DFT results

HSE predicts that Pb at the Si position (PbSi) in tetragonal CaCu6Si2 [No. 123] (1 of 8 replaced) has a density of states within about 0.4 eV of the Fermi energy of 0.233 states/eV per atom.
rMGGAC predicts that BePb3S4 [P-43m] (remark: doubtful: so small a gap may close between the k-points) has a median optical transition energy of 4.729 eV.
GGA-PBEsol predicts that monoclinic NaPSe3 [No. 12] has a frequency of the lowest Γ-point optical mode (negative values denote imaginary frequencies) of 34.04 cm-1, a ⟨ε∞⟩ of 8.834 and a directionally averaged long-wavelength refractive index of 2.972.
TM gives the (010) surface of orthorhombic ZnInNO [No. 26] (film 17.4 angstroms in thickness) a CBM depth below vacuum of 5.2 eV.
MS-PBEl predicts that Bi at the Se position (BiSe) (site 1 of 2) in orthorhombic BeZnSe2 [No. 33] (1 of 16 replaced) (remark: doubtful: it includes the strain energy of another functional's geometry) has an energy of substitution of 3.6 eV.
LDA gives a 2D sheet of trigonal Pb2GeBr6 [No. 162] (2 monolayers) a harmonic mean of the directional hole effective masses of 2.619 m0.
r²SCAN predicts that tetragonal CuCd2GaS4 [No. 121] has an effective mass of electrons of 0.15 m0.
r²SCAN+SOC predicts that a neutral C-on-P antisite (CP) in hexagonal Nb4AlC2P [No. 187] (relative to the pure elements, supercell of 32 atoms) has an E_f of 2.0 eV.
HSE gives a neutral Pb vacancy (VPb) (site 2 of 3) in triclinic Pb5Sn2S7 [No. 2] (relative to the pure elements, supercell of 28 atoms) (remark: doubtful: it includes the strain energy of another functional's geometry) an E_f of 1.4 eV.
SevenNet-l3i5 (machine-learned potential) predicts that tetragonal Pt2Ni [No. 141] has a V/N of 14 Å^3/atom.
r²SCAN predicts that tetragonal LiIn5S4Se4 [No. 111] has a V/N of 27 Å^3/atom.
MS1 predicts that the (001) surface of V6Mo2Mn [C2/m] (6.3 Å film) has a work function Φ of 3.5 eV.
vdW-DF-cx predicts that triclinic Ta2MnSe4 [No. 2] has a density of states within about 0.4 eV of the Fermi energy of 0.377 states/eV per atom and a highest spin magnetic moment among all atomic sites of 4.035 μ_B.
HISS predicts that the (100) surface of tetragonal ordered Mg0.4Zn0.6Se [No. 119] (film 6.1 angstroms in thickness) has a valence band maximum below the vacuum level of 6.5 eV.
LDA gives a (101)-oriented film of ScTa2Ga4 (thickness t ≈ 13 Å (ordered-cell indices)) a density of states within about 0.2 eV of the Fermi energy of 0.605 states/eV per atom.
r²SCAN predicts that tetragonal KNa2CrO4 [No. 121] has a spin polarization ratio near the Fermi energy of 100 % and a highest spin magnetic moment among all atomic sites of 0.817 μ_B.